With DFT (PBEsol), we obtain for Cu segregated to the Σ3 (111)[1-10] symmetric tilt GB in body-centred cubic Mo (1.45 solute atoms per nm²) (remark: the same calculation in r2SCAN missed its lab check) a segregation energy from its most stable site in bulk Mo (negative if bound) (most stable site) of -0.98 eV.